O in an interstitial site of the Σ3 (111)[1-10] symmetrical tilt boundary in CsCl-structured RuAl, one solute atom per 0.62 nm² / DFT (r2SCAN) (remark: not checked against measurements; the fracture surfaces are metastable; the host has moments that may be an artifact) / free-surface minus interface segregation energy per solute atom (Rice-Wang, negative = embrittling), with the most stable site on either fracture surface -1.95 eV / areal change in separation energy caused by the solute, for the most favorable site on either fracture surface -0.51 J m-2 / E_seg^FS (interstitial in bulk RuAl → lowest-energy site on either fracture surface, negative = bound) -2.57 eV
Cr-doped (20-21)[1-210] symmetric tilt GB in hcp Ru, one solute atom per 0.72 nm² / RPBE (remark: only its sign in r2SCAN was checked against measurements) / free-surface minus interface segregation energy per solute atom (Rice-Wang, negative = embrittling), with the most stable site on either fracture surface -0.04 eV
La at the Σ5 (310)[001] symmetric tilt grain boundary in fcc Cu, one solute atom per 0.81 nm² / RPBE (remark: only its sign in r2SCAN was checked against measurements) / solute-induced change in the work of separation per solute atom in the Rice-Wang model, solute staying where cleavage leaves it (negative = embrittling) -0.39 eV
Mg replacing Ti at the (113) twin boundary in C54-phase TiSi2, one solute atom per 0.72 nm², with a the shortest axis and c the longest / RPBE (remark: not checked against measurements; the fracture surfaces are metastable) / free-surface minus interface segregation energy per solute atom (Rice-Wang, negative = embrittling), with the most stable site on either fracture surface -1.30 eV
Ni at the Σ3 (111)[1-10] symmetric tilt grain boundary in fcc Al, one solute atom per 0.83 nm² / RPBE (remark: only its sign in r2SCAN was checked against measurements; may depend on the cell's size) / solute-induced change in the work of separation per solute atom in the Rice-Wang model, solute staying where cleavage leaves it (negative = embrittling) 0.22 eV
interstitial C at the Σ5 (310)[001] symmetric tilt grain boundary in θ-CuAl2, one solute atom per 0.91 nm² / DFT (r2SCAN) (remark: not checked against measurements; on the faces it's nearly two separate defects; the fracture surfaces are metastable) / free-surface minus interface segregation energy per solute atom (Rice-Wang, negative = embrittling), with the most stable site on either fracture surface -0.52 eV / areal change in separation energy caused by the solute, for the most favorable site on either fracture surface -0.09 J m-2 / E_seg^FS (interstitial in bulk CuAl2 → lowest-energy site on either fracture surface, negative = bound) -0.81 eV
Ag at the coincidence-site interface formed by Mo(110) and 3C-SiC(111) with Si termination, one solute atom per 0.84 nm², matched at 6:5 surface cells, rotated by 19.5°, SiC strained by 2.3% and 0.2% / DFT (r2SCAN) (remark: this method missed its lab check; an idealized interface, with no sites tried inside the SiC; includes a transfer of charge that parted faces wouldn't have) / ΔW_sep per solute atom (Rice-Wang), solute on the SiC fracture surface, negative for embrittlement -0.96 eV / change in work of separation per unit area, solute on the SiC fracture surface -0.18 J m-2
phosphorus at the coincidence-lattice interface between the (111) face of Cu and the (0001) face of Ti, one solute atom per 0.66 nm², matched at 4:3 surface cells, rotated by 30°, Ti strained by -0.6% and -0.6% / DFT-PBEsol (remark: the same calculation in r2SCAN missed its lab check; an idealized interface, with no sites tried inside the Ti; the conductor would break within itself first) / Rice-Wang strengthening energy per solute atom (positive = strengthening, negative = embrittling), solute remaining on the Ti surface -1.32 eV
O solute at the Σ5(210)[001] STGB in fcc Ag, one solute atom per 0.75 nm² / DFT (r2SCAN) (remark: only its sign was checked against measurements) / free-surface minus interface segregation energy per solute atom (Rice-Wang, negative = embrittling), with the most stable site on either fracture surface -0.42 eV / areal change in separation energy caused by the solute, for the most favorable site on either fracture surface -0.09 J m-2
O (interstitial) at the CSL interface between MoSi2(110) (tetragonal) and TaN(0001) (WC prototype, N-terminated), one solute atom per 0.71 nm², matched at 4:9 surface cells, rotated by 0.1°, TaN strained by 2.8% and 2.5% / DFT-PBEsol (remark: the same calculation in r2SCAN missed its lab check; an idealized interface, with no sites tried inside the TaN; the fracture surfaces are metastable) / ΔW_sep per solute atom (Rice-Wang), solute on the MoSi2 fracture surface, negative for embrittlement -0.80 eV
P substituting for Cu at the coincidence interface of Al-terminated θ-CuAl2(001) with Ti(0001), one solute atom per 1.08 nm², matched at 3:15 surface cells, rotated by 15°, Ti strained by 0.1% and -3.6% / RPBE (remark: the same calculation in r2SCAN missed its lab check; an idealized interface, with no sites tried inside the Ti; the partner has distorted; the interface was relaxed in a higher electronic state; the conductor would break within itself first; the fracture surfaces are metastable) / Rice-Wang strengthening energy per solute atom (positive = strengthening, negative = embrittling), solute remaining on the Ti surface -0.34 eV
Bi at the bcc Mo Σ3(110) twist grain boundary, one solute atom per 0.84 nm² / RPBE (remark: only its sign in r2SCAN was checked against measurements) / free-surface minus interface segregation energy per solute atom (Rice-Wang, negative = embrittling), with the most stable site on either fracture surface -3.76 eV
Zr at the Ru(0001)/TiN(111) coincidence interface with Ti-terminated TiN, one solute atom per 1.01 nm², matched at 16:13 surface cells, rotated by 13.9°, TiN strained by 0.3% and 0.3% / DFT (r2SCAN) (remark: this method missed its lab check; an idealized interface, with no sites tried inside the TiN; the conductor would break within itself first) / ΔW_sep per solute atom (Rice-Wang), solute on the TiN fracture surface, negative for embrittlement 1.22 eV / change in work of separation per unit area, solute on the TiN fracture surface 0.19 J m-2
W at the coincidence interface of Ir(111) with N-terminated wurtzite AlN(000-1), one solute atom per 0.77 nm², matched at 4:3 surface cells, rotated by 30°, AlN strained by 1% and 1% / DFT (r2SCAN) (remark: this method missed its lab check; an idealized interface, with no sites tried inside the AlN; the fracture surfaces are metastable) / Rice-Wang strengthening energy per solute atom (positive = strengthening, negative = embrittling), solute remaining on the Ir surface -0.11 eV / change in work of separation per area for cleavage that leaves the solute on iridium -0.02 J m-2
interstitial F at the (112)[1-10] symmetric tilt grain boundary in C11b WSi2, one solute atom per 0.82 nm² / RPBE (remark: not checked against measurements; on the faces it's nearly two separate defects) / solute-induced change in the work of separation per solute atom in the Rice-Wang model, solute staying where cleavage leaves it (negative = embrittling) -3.34 eV
B substituting for Si at the metastable form of the coincidence interface of Si-terminated NiSi2(111) with N-terminated TiN(111), one solute atom per 0.88 nm², matched at 7:12 surface cells, rotated by 10.9°, TiN strained by -2.8% and -2.8% / RPBE (remark: the same calculation in r2SCAN missed its lab check; an idealized interface, with no sites tried inside the TiN; the clean interface may be only metastable; the fracture surfaces are metastable; the conductor would break within itself first) / ΔW_sep per solute atom (Rice-Wang), solute on the TiN fracture surface, negative for embrittlement -1.05 eV
Cu segregated at the Σ9 (114)[1-10] symmetric tilt grain boundary in bcc W, one solute atom per 0.85 nm² / DFT (r2SCAN) (remark: only its sign was checked against measurements) / free-surface minus interface segregation energy per solute atom (Rice-Wang, negative = embrittling), with the most stable site on either fracture surface -1.06 eV / areal change in separation energy caused by the solute, for the most favorable site on either fracture surface -0.20 J m-2
Σ5 (210)[001] symmetric tilt coincidence-site-lattice boundary in CsCl-type NiAl with Cu occupying the Al site, one solute atom per 0.73 nm² / RPBE (remark: not checked against measurements) / free-surface minus interface segregation energy per solute atom (Rice-Wang, negative = embrittling), with the most stable site on either fracture surface -0.29 eV
Ru substituting for Sc at the Σ3 (112)[1-10] symmetric tilt grain boundary in L12 Al3Sc, one solute atom per 1.64 nm² / DFT (r2SCAN) (remark: not checked against measurements; the host has moments that may be an artifact; the cut leaves faces that lie above the crystal's plain ones) / free-surface minus interface segregation energy per solute atom (Rice-Wang, negative = embrittling), with the most stable site on either fracture surface -0.55 eV / areal change in separation energy caused by the solute, for the most favorable site on either fracture surface -0.05 J m-2 / ΔE_seg,surf vs substitutional site in bulk Al3Sc, most stable site on either fracture surface, negative if bound -2.02 eV
Cu atom at the coherent Rh/Ru interface with Rh(111) ∥ Ru(0001), one solute atom per 0.75 nm², matched at 1:1 surface cells, rotated by 0°, Ru strained by -0.6% and -0.6% / DFT-PBEsol (remark: the same calculation in r2SCAN missed its lab check; an idealized interface, with no sites tried inside the Ru; the conductor would break within itself first) / Rice-Wang strengthening energy per solute atom (positive = strengthening, negative = embrittling), solute remaining on the Ru surface 0.18 eV
interstitial B at the coincidence interface of tetragonal WSi2(110) with Ta-terminated WC-type TaN(0001), one solute atom per 0.71 nm², matched at 4:9 surface cells, rotated by 0.2°, TaN strained by 3.1% and 2.3% / DFT-PBEsol (remark: the same calculation in r2SCAN missed its lab check; an idealized interface, with no sites tried inside the TaN; the conductor would break within itself first) / ΔW_sep per solute atom (Rice-Wang), solute on the WSi2 fracture surface, negative for embrittlement 0.14 eV